Task: estimate the PBEsol result for Mg₂Cd₃STe₄ (Imm2, no. 44).
Answer: lowest optical phonon at the zone centre (negative if imaginary) 27.03 cm⁻¹